First-principles data

LAK on r²SCAN geometries run on amorphous In-Ga-Zn-O (In:Ga:Zn = 2:2:1), Ga atom (bonded to 4 O; 3.71 Å from the defect) (the higher in coupling of 2 such) at interstitial H (charge -1; as H on metal; nearest metals In at 1.9 Å, In at 1.9 Å, Zn at 3.0 Å, Ga at 3.3 Å and In at 3.4 Å) (remark: such values missed their lab check; a learned potential made the glass; usually not the lowest form at this charge) finished: C_Q(⁷¹Ga) = -10.5 MHz
r²SCAN run on monoclinic HfO2 (hafnium dioxide) in P2_1/c, no. 14, monoclinic baddeleyite phase, a < b < c, β = 100°, strained along the (010) normal, all other strain components zero finished: lowest phonon frequency at 7.5% tensile strain (small-supercell wavevectors, translational modes excluded, negative if imaginary) = 2.41 THz
r²SCAN molecular dynamics run on cubic C (carbon) in Fd-3m, no. 227, recoiling C atom, primary knock-on atom with 4 bonds to carbon, 0 K simulation cell of 184 atoms, launched roughly 3° off [100] and 52° from head-on toward a bonded neighbor, launch line passing 0.2 Å from the carbon atom 3.5 Å ahead (remark: not checked against measurements) finished: threshold displacement energy for any permanent damage = 31.1 eV, threshold displacement energy for Frenkel pair formation (not necessarily involving the struck atom) = 31.1 eV
CCSD(T)//ωB97X-D3(BJ) run on gaseous PbOCl, name: chlorooxolead (remark: not checked against measurements) finished: vertical IE = 10.32 eV, adiabatic ionization potential with rearrangement of the cation = 8.30 eV, vertical electron affinity = 2.89 eV, adiabatic electron affinity = 3.27 eV, vertical detachment energy (VDE) of the anion = 3.71 eV
ωB97X-D3(BJ) run on gaseous AlS, name: aluminium monosulfide finished: net Hirshfeld charge on the Al atom = 0.40 e, net Hirshfeld charge on the S atom = -0.40 e, Hirshfeld spin population on the Al atom = 0.69, Hirshfeld spin population on the S atom = 0.31
ωB97M-V//r²SCAN+rVV10 run on α-cristobalite SiO2(101) with 4.9 F per nm², ligand transfer F* + SiCl(CH3)3 → Cl* + SiF(CH3)3, which hands Cl to a top Si atom (originally bonded to 3 O and 1 F), 1.63 nm² cell (remark: r2SCAN+rVV10 missed its lab check on barriers) finished: reaction barrier with respect to the adsorbed reactant = 1.91 eV, ΔETS (relative to the separated reactants) = 1.44 eV, ETS − E_products(ads) = 1.66 eV, highest overall barrier between any state and a later state, with the desorption step counted = 1.91 eV
transition-state theory on ωB97M-V//r²SCAN+rVV10 run on otherwise H-covered Ge(001)-2×1, reaction SiH2CH3* → SiH* + CH4(g) (elimination from an adsorbed fragment; the group's CH3 leaves with one of its own H atoms) at the two atoms of one dimer (Ge-SiH2CH3 and Ge-H), 2.56 nm² cell (remark: not checked against measurements) finished: log10 of the rate constant in s⁻¹ from the start of the path at 300 °C = -12.4, log10 of the rate constant in s⁻¹ from the start of the path at 400 °C = -8.6, log10 of the rate constant in s⁻¹ from the start of the path at 500 °C = -5.8
r²SCAN+rVV10 run on Co(0001) at full monolayer H* coverage on fcc sites, reaction H2 → H* + H*, 0.84 nm² periodic slab model (remark: this method missed its lab check on barriers) finished: energy barrier with respect to the adsorbed state = 1.22 eV, saddle-point energy relative to the isolated reactants = 1.17 eV
r²SCAN+rVV10 run on Gd-doped m-ZrO2 (P21/c), 6.25 cat% Gd, with 1.56% compensating O vacancies, +1% biaxial strain relative to the polar phase's (111) plane, lowest-energy orientation for this phase, one Zr30Gd2O63 SQS cell finished: mean Born effective charge on Gd atoms = 3.99 e, mean Born effective charge on Zr atoms = 5.29 e, mean Born effective charge on O atoms = -2.65 e
HSE06 ΔSCF on r²SCAN+rVV10 geometries run on Si0.5Ge0.5(100)-2×1 with 1 ML of H (one on every dimer atom), O atom (bonded to 2 O) of intact adsorbed O3, 0.82 nm⁻² coverage (remark: one random arrangement of the alloy; at best metastable, as a reacted form is lower; a bond of the surface opens; less sure, as electrons probably drifted into a level that the hole pulls down) finished: oxygen 1s ionisation energy referred to the adsorbate-free surface's vacuum level after calibration against a single measured line = 538.61 eV
PBEsol on r²SCAN+rVV10 geometries run on rock-salt-structured MgO with Mg-site Be substitution (1 in 16 f.u.), (001) film, -1% biaxial epitaxial strain, Cm phase, apc ≤ bpc (remark: this method missed its lab check) finished: ε∞,aa = 3.16, high-frequency dielectric constant along b = 3.16, clamped-ion dielectric constant in the c direction = 3.19
rev-vdW-DF2 run on Cp adsorbed on Rh(111) precovered with 7.9 CO per nm², periodic surface cell of 1.01 square nanometres finished: sum of net atomic Bader charges over the adsorbate = 0.18 e, ΔWF on adsorption = -0.74 eV, ω_max of the adsorbate (harmonic) = 3149 cm-1
PBEsol ΔSCF on HSE06 geometries run on Si3N4 with an overlayer of SiO2, Si atom (bonded to 3 O at 1.60 to 1.66 Å and 1 N at 1.77 Å; 0.5 Å into the amorphous Si3N4 from the interface) in a stack (remark: atoms' shifts narrowly missed their lab check; one small model of the interface; the frozen core made Si's shifts 12% too large in test molecules) finished: Si 2p BE shift (reference: mean peak position inside the amorphous Si3N4 film) = 1.53 eV, initial-state component of the silicon 2p chemical shift from the mean peak position inside the amorphous Si3N4 = 0.93 eV, Si 2p final-state shift vs. the mean BE inside the a-Si3N4 layer = 0.60 eV
r²SCAN+rVV10//rev-vdW-DF2 run on CH3CHCHCH2/Ru(0001) (remark: the same calculation in rev-vdW-DF2 missed its lab check) finished: energy of formation from CH4(g) and H2(g) = 2.27 eV
ωB97X-D3(BJ) run on gaseous SnH2Cl2⁻, doublet, anion of: dichlorodihydridotin finished: net Hirshfeld charge on the Sn atom = 0.15 e, Hirshfeld charge per H atom = -0.12 e, Hirshfeld charge per Cl atom = -0.46 e, Hirshfeld spin population on the Sn atom = 0.61, Hirshfeld spin population on each H atom = 0.05, Hirshfeld spin population on each Cl atom = 0.14
r²SCAN run on wurtzite aluminum nitride in P6_3mc, no. 186, Sc_Al-H_i complex, q = +1, point group Cs finished: hydrogen–nitrogen bond distance in the defect center = 1.028 angstrom, H···N distance from the defect H atom to the nearest acceptor it points toward = 2.141 angstrom, net integrated spin magnetization = 0 Bohr magnetons
ωB97M-V/SMD//B3LYP-D4 run on process H2O + Ge(OH)3(SnH3) → Ge(OH)4 + SnH4 in the aqueous phase, un-ionized molecules at 1 M in pure water, without explicit solvation (remark: checked against only a few measurements) finished: free energy of reaction ΔGr (T = 25 °C) = 2.7 kJ/mol, ΔrE (electronic) = 20.0 kJ/mol
LC-ωPBE-D3(BJ)/SMD//B3LYP-D4 run on Si–O scission (cluster: Si(CH3)2F-OSiH3, model for: low-k OSG, etchant: aq. OH⁻), microsolvated by 3 extra waters, 1 mol/L etchant, associative route (remark: this method missed its lab check) finished: Gibbs free energy barrier at 25 °C (largest rise from the reactants or any preceding minimum) = 56.5 kJ/mol, lg(k/s⁻¹) per bond from Eyring theory at 25 °C and c(etchant) = 1 mol/L = 2.9
r²SCAN+rVV10 run on Hf0.5Zr0.5O2:Ti (Pca2₁, Ti on 6.25% of cation sites), (111) epitaxial film, +1% biaxial strain, alloy modeled by one Hf15Zr15Ti2O64 SQS, polarization reversal of 32 formula units along the lowest path found without constraints finished: transition-state volume per cation = 33.53 Å³, theoretical Eg (at the transition state) = 3.68 eV
r²SCAN+rVV10 run on short-circuited Nb(110)/ZrO2(001)/Nb(110) capacitor with a polar Pca2_1 film, 8-cation-layer film, bcc-Nb strained to the film lattice, abrupt monodomain model, polarization referenced to the cubic fluorite phase (remark: this method missed its lab check; includes any change in the interface's bonding) finished: Φn(P away from electrode) − Φn(P toward electrode) = 0.31 eV, switching-induced shift of the electron injection barrier, extrapolated to a thick film (P away from minus toward the electrode) = 0.33 eV, effective electrode screening length (λ_eff) = 0.027 angstrom
rev-vdW-DF2 run on CO2* on O-precovered Ir(111), 5.8 O nm⁻², periodic surface cell of 1.03 square nanometres finished: sum of net atomic Bader charges over the adsorbate = -0.01 e, ΔWF on adsorption = -0.18 eV, ω_max of the adsorbate (harmonic) = 2324 cm-1
LDA run on orthorhombic Pca21 ZrO2 in which Y takes 12.5% of the metal sites by filling one adjacent metal plane after another normal to the a axis and 3.12% of the O atoms are removed to balance the charge, Zr28Y4O62 supercell, cell shape and volume relaxed to zero stress (remark: the polar phase is strongly distorted) finished: a-axis length = 5.190 angstrom, b lattice parameter = 5.068 angstrom, cell length c = 5.068 angstrom
PW6B95-D3(BJ)//ωB97X-D3(BJ) run on the gas-phase ligand exchange Pt(acac)2 + BH3 → PtH(acac) + BH2OC(CH3)(CHC(CH3)(O)), acac: acetylacetonate (remark: not checked against measurements) finished: activation enthalpy ΔH‡ at 298 K for the singlet pathway from isolated reactants = 21.6 kJ/mol
rev-vdW-DF2 run on CHC/θ-CuAl2(001), Al-terminated surface, periodic surface cell of 1.46 square nanometres (remark: the surface itself rearranges; may be far too high, as forms that rebuild the surface were set aside) finished: work function at a coverage of 8.2 per nm² = 3.55 eV, work function at a coverage of 9.6 per nm² = 3.69 eV
RPBE run on [001] symmetric tilt GB Σ13(320) of bcc-Ta (remark: not checked against measurements) finished: W_sep = 3.52 J/m²
r²SCAN on HSE06 geometries run on 4H-SiC in P63mc, W on Si's site, 4H polytype, charge +1, spin 1/2, on the quasi-cubic site of Si, about Cs symmetry, nucleus: W with 4 C at 1.98 to 2.01 Å, part of the defect and with the most spin (remark: transition-metal guests' couplings missed their lab check; the orbital term is left out, and may be large; the isotropic part lacks core polarization; in a test radical the isotropic part was over 25% off the all-electron value) finished: axial hyperfine parameter b for ¹⁸³W (with A∥ = a + 2b) = 20.0 MHz
RPBE + dilute-defect thermodynamics run on Mo3Al in Pm-3n, Mo on Al's site (remark: not checked against measurements) finished: E_f^eff (300 °C, stoichiometric) = 1.24 eV, apparent activation energy of defect formation at 300 °C for a 0.2 at.% Al excess = 2.48 eV, apparent activation energy of defect formation at 300 °C for a 0.2 at.% Mo excess = 0.00 eV
DD-PBE0 run on substitutional chlorine impurity (Cl_O) in an amorphous oxide of Ga and Zn in the atomic ratio 2:1, site: O, original coordination: 2 Ga (1.85, 2.03 Å) + 2 Zn (2.12, 2.15 Å), Fermi level: CBM, reference states: ½Cl2 and ½O2 (remark: a learned potential made the glass; not checked against measurements; one site in one model) finished: E^f (q = +1) = 2.54 eV, E^f (q = -1) = 2.21 eV
r²SCAN on rescaled PBEsol geometries run on cubic CoAl (cobalt aluminide) in Pm-3m, no. 221, free-standing 0.45 nm diameter [100] nanowire, 4 atoms per unit cell, composition Al2Co2 finished: largest local magnetic moment on any atom = 1.34 Bohr magnetons, min. on-site moment μ_min (negative if antiparallel to μ_max) = -0.07 Bohr magnetons, sum of local magnetic moments per 4-atom cell = 2.54 Bohr magnetons
rev-vdW-DF2 run on 5-atom W cluster on the β-Si3N4(10-10) surface terminated by 4.5 NH2 and 4.5 NH per nm², lowest-energy structure found, unreacted with the surface (remark: the same calculation in r2SCAN+rVV10 missed its lab check; may include a change of the surface itself; rests on an intact structure that is metastable against reacting with the surface) finished: −E_form per atom of the adsorbed cluster, relative to isolated adatoms (positive = stable) = 4.29 eV, energy to remove one atom from the cluster as an isolated adatom = 6.10 eV
RPBE//r²SCAN+rVV10 run on Ti(0001) with a terrace Cl density of 0.8 per nm², etch step *TiCl + *Cl → TiCl2(g) (the Ti is an adatom, and takes Cl from the terrace), in-plane supercell area: 1.19 nm2 (remark: not checked against measurements; its electronic state is in doubt; r2SCAN+rVV10's magnetism here may be an artefact; the open-shell product is less sure; the saddle may be that of another motion) finished: highest overall barrier between any state and a later state, with the desorption step counted = 3.58 eV
HSE06 on r²SCAN+rVV10 geometries run on PtS2/Ga2S3 heterobilayer with polar α-In2Se3-type Ga2S3, 1×1 on 1×1 unit cells, mismatch taken up by the polar layer, its dipole directed away from PtS2, which is on the side with sixfold coordination (remark: not checked against measurements) finished: theoretical Eg = 2.10 eV